amorphous Al2O3 with 7.2 OH per 100 Å² of surface, bis(ethylcyclopentadienyl)ruthenium adsorbed on a full inhibitor layer of bis(dimethylamino)dimethylsilane (bound by SiMe2(NMe2)2 + H* → SiC4H12N* + C2H7N; 1.8 per nm²), less one molecule per cell,, surface cell area 1.11 nm² / ωB97M-V//r2SCAN+rVV10 (remark: not checked against measurements; one patch of a glass that a learned potential made; the slab has a lower form) / adsorption energy for molecular (undissociated) adsorption, negative if favorable -1.31 eV
single Ne atom on a pristine freestanding 1H-MoS2 monolayer / transition-state theory on r2SCAN+rVV10 (remark: not checked against measurements; rough, by a factor of ten or more; no tunnelling) / per-pore rate of crossing the membrane barrier as log₁₀(r/s⁻¹), from the free gas at 25 °C and 1 bar -131.3 / log10(prefactor/s⁻¹) for single-pore barrier crossing from the gas (p = 1 bar, T = 25 °C) 5.2 / per-pore rate of crossing the membrane barrier as log₁₀(r/s⁻¹), from the free gas at 400 °C and 1 bar -54.9 / log10(prefactor/s⁻¹) for single-pore barrier crossing from the gas (p = 1 bar, T = 400 °C) 5.6
tetragonal Pd5InAs in P4/mmm, structure optimized with r2SCAN / DFT (r2SCAN) / ρ₀λ product along a (constant mean free path approximation) 37.9 ×10⁻¹⁶ Ω m² / resistivity–mean free path product for transport along c, constant-λ approximation 25.3 ×10⁻¹⁶ Ω m² / product of bulk resistivity and electron mean free path ρ_0λ (constant λ, conductivity averaged over directions) 32.5 ×10⁻¹⁶ Ω m²
cubic zinc-blende AlN with 8.33% of the cations substituted by Ca and 8.33% by Zr, relaxed lattice parameters and positions (zero stress), one Al40Ca4Zr4N48 SQS, no configurational averaging / DFT (LDA) (remark: not checked against measurements) / relative energy with respect to the wurtzite phase 60.3 meV per formula unit
gaseous SnH, name: tin monohydride / binary-encounter-Bethe (BEB) theory on Hartree-Fock orbitals with an ωB97M-V threshold (remark: not checked against measurements) / electron energy at which the ionization cross section peaks 42 eV
hydrogenated amorphous silicon carbide (SiC:H) with 42% H (modelled as Si40C44H60), reaction Si-CH3 + HF → Si-F + CH4 of one molecule with one Si-CH3 bond, at one 1.86 Å bond picked as typical, with the attacked Si bonded to 4 C, and the leaving C to 3 H and 1 Si at angles of 107°, 113° and 114° to the bond / r2SCAN+rVV10 (remark: this method missed its lab check on reaction energies; the glass is a bond-switching model) / reaction energy ΔE (from the isolated molecule and bare glass, byproduct released as gas, negative if favorable) -1.64 eV
non-crystalline In-Ga oxide of metal composition In:Ga = 2:1, In atom (bonded to 6 O at 2.07 to 2.23 Å), undefected host, quenched structure no. 2 / r2SCAN with semicore states (remark: such values missed their lab check, which had only other elements; a learned potential made the glass; the sign means little, as η is near 1) / ¹¹⁵In quadrupole coupling C_Q (eQV_zz/h) 176 MHz
the third transition state in the aqueous cleavage of the Si-Sn bond of SiH2(OH)-SnH3 (a cluster model of SiGeSn) by HF, 3 further explicit waters, etchant at 1 mol/L, associative path; at this point: Si-Sn breaks and H transfer / ωB97M-V/SMD//B3LYP-D4 / Wiberg bond index of the Si–Sn bond to the leaving group 0.67 / charge of the central Si in Knizia's intrinsic atomic orbital scheme 1.14 e / IAO charge on the leaving Sn 0.14 e
Cu substituting for Ni at the (110) twin boundary in MnP-type NiSi, 2.94 solute atoms per nm² / DFT (r2SCAN) / shortest Cu-Si contact 2.36 Å / shortest Cu-Ni contact 2.63 Å / Q_Bader of solute Cu -0.12 e / segregation-induced normal expansion of the grain boundary, relative to the undecorated boundary 0.06 Å
the reaction Rh(MeCp)(chd)* + O* → Rh(cyclo[CH2CHCHCHCHCH])(MeCp)* + OH* on Rh(211), chd: 1,3-cyclohexadiene / harmonic transition-state theory on optB88-vdW//rev-vdW-DF2 (remark: the same calculation in rev-vdW-DF2 missed its lab check on barriers; a bond is so stretched that an adsorbate may be little more than its pieces) / base-10 logarithm of the per-site reverse rate constant in s⁻¹ at 300 °C and unit coverages -14.3
amorphous SiO2 with a methylated surface, used as a model of SiOCH, having 2.8 Si-CH3 and 1.4 OH per square nanometer, inhibitor layer of butyl(dimethylamino)dimethylsilane (bound by SiMe2(nBu)(NMe2) + H* → SiC6H15* + C2H7N), surface cell area 1.45 nm² / r2SCAN+rVV10 (remark: this method missed its lab check on layers' densities and losses; another form might fill its gaps; one patch of a glass that a learned potential made; the slab may have a lower form) / saturation coverage θ_sat (filled until no sites remain or further molecules gain over 0.5 eV less than the first) 0.7 molecules per nm²
LiNbO3-type LiTaO3, Li-site Ru (Ru_Li) / hybrid DFT (HSE06) / Ru–O nearest-neighbour bond length for charge +2 2.00 Å / distance of the Ru atom from the lattice site, charge +2 0.33 Å / Ru–O nearest-neighbour bond length for charge +1 2.08 Å / distance of the Ru atom from the lattice site, charge +1 0.40 Å / Ru–O nearest-neighbour bond length for charge -1 2.08 Å / distance of the Ru atom from the lattice site, charge -1 0.40 Å
Si dangling bond (backed by three N) with P in place of the Si near the interface of Si3N4 on the polar faces of GaN, 1.0 Å into amorphous Si3N4 from interface 2 (N face, (000-1), of GaN) / hybrid DFT (HSE06) (remark: one site in one model; this method missed its lab check) / A_iso(P-31) at the site of maximum spin density, q = +1 1942.7 MHz
bare NiAl(110), S atom (bonded to 2 O, and to Ni of the surface) of intact adsorbed SO2, coverage 1.08 per nm² / PBEsol ΔSCF on r2SCAN+rVV10 geometries (remark: its lab check passed, but had no case like this) / S 2p3/2 core-level binding energy relative to E_F (calibrated against one experimental peak) 164.50 eV
adsorbate-free Ru(0001), band of the antisymmetric C-H stretch of CH3 bonded to Ru and Si (2 modes per cell) at the reacting site before the step Cl* + SiMe3* → SiMe3Cl (earlier: SiMe3Cl dissociates at its bond to Cl), 1.0 nm² surface cell / DFT-PBEsol (remark: such values missed their lab check in r2SCAN+rVV10) / intensity-weighted average harmonic wavenumber 3049 cm^-1
diffusion of the Al self-interstitial along the metastable form of the coincidence interface of Al-terminated θ-CuAl2(001) with Ta-terminated WC-type TaN(0001), surface cell ratio 3:15, misorientation 15°, ε1 = 0.1% and ε2 = -3.7% in TaN / DFT (r2SCAN) (remark: this method missed its lab check; an idealized interface; the defect's lowest form includes an antisite, and might come apart; the clean interface may be only metastable) / E_segr vs the same defect in bulk CuAl2 (<0 = bound) -1.78 eV
gas-phase reaction MoCp2 + Si(NH2)4 → MoH(NHSi(NH2)3)Cp2, second reactant: a molecular model of an amino group; surface modeled: silicon nitride / transition-state theory with Eckart tunneling on PBE0-D3(BJ)//ωB97X-D3(BJ) (remark: not checked against measurements; needs a change of spin, so may be far slower) / log10 of the high-pressure-limit rate constant (cm³ molecule⁻¹ s⁻¹) for the singlet pathway at 100 °C -23.0 / log10 of the high-pressure-limit rate constant (cm³ molecule⁻¹ s⁻¹) for the singlet pathway at 200 °C -21.5 / log10 of the high-pressure-limit rate constant (cm³ molecule⁻¹ s⁻¹) for the singlet pathway at 300 °C -20.5 / log10 of the high-pressure-limit rate constant (cm³ molecule⁻¹ s⁻¹) for the singlet pathway at 400 °C -19.8
non-crystalline In-Ga oxide of metal composition In:Ga = 1:1, O atom (bonded to 1 In and 2 Ga; 3.66 Å from the defect) at interstitial H (charge -1; as a hydroxyl; nearest metals Ga at 2.4 Å, Ga at 2.5 Å, In at 2.7 Å, In at 2.7 Å and Ga at 2.7 Å) / DFT (r2SCAN) (remark: such values missed their lab check; a learned potential made the glass; metals trap two of the electrons, and in HSE06 such forms are almost never as stable as charge +1; includes a lasting rearrangement of the glass) / ¹⁷O C_Q 4.13 MHz / electric field gradient asymmetry parameter 0.15
amorphous InGaZnO4, In atom (with a share of the trapped electrons; neighbours O at 2.10, 2.14 and 2.15 Å; nearest metal In at 2.87 Å; 3.4 Å from the defect) at interstitial H (charge -1; as a hydroxyl; nearest metals Ga at 2.4 Å, Ga at 2.4 Å, Zn at 2.6 Å, Zn at 3.1 Å and Zn at 3.1 Å) / LAK ΔSCF on r2SCAN geometries (remark: not checked against measurements; a learned potential made the glass; metals trap two of the electrons, and in HSE06 such forms are almost never as stable as charge +1; includes a lasting rearrangement of the glass; without the cell's charged background, about 0.2 eV higher per unit of positive charge) / In 3d BE shift vs. mean In BE of the defect-free film -0.44 eV
MoSi2 in I4/mmm, free-standing 1.13 nm thick (110) film, 5 atomic layers, 300 K, current along [1-10] / RPBE on rescaled r2SCAN geometries (remark: not checked against measurements) / G_ball/W (ΔE_F = -0.2 eV) 4.46 G₀/nm / G_ball/W (ΔE_F = -0.1 eV) 4.98 G₀/nm / G_ball/W (ΔE_F = +0.1 eV) 7.00 G₀/nm / G_ball/W (ΔE_F = +0.2 eV) 8.17 G₀/nm
gas-phase dissociation GeMe3I → GeMe3 + I / PBE0-D3(BJ)//ωB97X-D3(BJ) (remark: not checked against measurements) / bond dissociation energy at 0 K 3.20 eV
tetragonal TiAl in P4/mmm, bound C–vacancy pair, with the vacancy on the Al site, / PBEsol on rescaled r2SCAN geometries (remark: not checked against measurements; run without spin, though r2SCAN would give the crystal moments) / log10 of the vacancy-to-host-atom ratio at which half of the carbon is trapped at 100 °C -2.2 / log10 of the vacancy-to-host-atom ratio at which half of the carbon is trapped at 400 °C -1.5 / log10 of the vacancy-to-host-atom ratio at which half of the carbon is trapped at 800 °C -1.2
CF2 adsorbed on aminated monoclinic HfO2 (001) with surface densities of 3.8 bridging NH2 and 3.8 bridging OH per nm², coverage 0.95 per nm², reacted: CHF2 (with H from the surface, on N) / HSE06-D3//r2SCAN+rVV10 (remark: not checked against measurements; the surface is metastable, as it has a lower form; other products may be lower) / reactive chemisorption energy, gas-phase reference (negative = exothermic) -2.90 eV
amorphous Ta2O5 with 4.7 OH per 100 Å² of surface, reaction O-H* + Ru(tmm)(CO)3 → O-Ru(CO)3(tmm·H)* (Ru(tmm)(CO)3 = tricarbonyl(trimethylenemethane)ruthenium) at a full inhibitor layer of butanethiol (bound by BuSH + OH* → C4H9S* + H2O; 3.1 per nm²), 10 Pa gas pressure, 1.27 nm² cell / transition-state theory on rev-vdW-DF2//r2SCAN+rVV10 (remark: not checked against measurements; one patch of a glass that a learned potential made; the product can fall back, so it assumes a further step that takes 1 s; the slab has a lower form; with estimated vibrations) / log10 of the net rate per site in s⁻¹ at 150 °C, ignoring competing reactions -13.9 / log10 of the net rate per site in s⁻¹ at 250 °C, ignoring competing reactions -12.1 / log10 of the net rate per site in s⁻¹ at 350 °C, ignoring competing reactions -12.4
cubic ZrN in Fm-3m, bound Cl–vacancy pair, with the vacancy on the Zr site,, Cl neighboring 6 N and 4 Zr, vacancy creation included, reference states: Cl2(g) for added Cl, elemental zirconium for removed Zr / r2SCAN+rVV10 on rescaled r2SCAN geometries (remark: not checked against measurements) / dissolution energy neglecting zero-point vibrations 5.44 eV / solution energy including r2SCAN zero-point energy 5.47 eV
In-adatom-stabilized clean InN(0001)-(2×2) surface, reaction SiH4(g) → SiH3* + H* (dissociative adsorption; SiH3 goes to the In adatom and H to the In rest atom) at an adatom and the nearest rest atom (bare In and bare In), 1.30 nm² supercell / HSE06-D3(BJ)//r2SCAN+rVV10 (remark: not checked against measurements; other bonds change too) / energy of the product relative to the separated reactants -0.93 eV
Σ43 (335)[1-10] symmetric tilt grain boundary in fcc Ag / RPBE (remark: not checked against measurements; a lower structure may exist; may depend on the cell's size) / W_sep 0.95 J m⁻²
zinc-blende-type GaN alloyed with Nd at a cation fraction of 8.33%, relaxed lattice parameters and positions (zero stress), one Ga44Nd4N48 SQS, no configurational averaging / DFT-PBEsol (remark: not checked against measurements; sensitive to the k-mesh or electronic state) / relative energy with respect to the wurtzite phase 19.1 meV per formula unit
gas-phase reaction SiCl4 + HN(CH3)2 → SiCl3N(CH3)2 + HCl / CCSD(T)//ωB97X-D3(BJ) (remark: the same calculation in ωB97M-V missed its lab check on activation energies) / enthalpic barrier at 298 K from infinitely separated reactants along the singlet reaction path 33.2 kJ/mol
gaseous TeH(SiH3)⁺, doublet, cation of: hydrido(silyl)tellurium / ωB97X-D3(BJ) / zero-point vibrational energy (ZPVE) 0.860 eV / lowest harmonic vibrational wavenumber 132 cm^-1 / max. harmonic vib. freq. 2340 cm^-1
gas-phase dissociative electron attachment e⁻ + CrO2HEt → CrO2Et + H⁻ / r2SCAN-D4//ωB97X-D3(BJ) (remark: not checked against measurements; the double hybrid and the other functionals disagree) / thermochemical onset at 0 K 1.65 eV
tetragonal (P42/nmc) ZrO2 co-doped with Al on 3.12% and Y on 3.12% of the cation sites, with compensating vacancies on 1.56% of the O sites, relaxed lattice parameters and positions (zero stress), one Zr30AlYO63 SQS, no configurational averaging / r2SCAN+rVV10 / crystal volume per cation-sublattice site 33.53 Å^3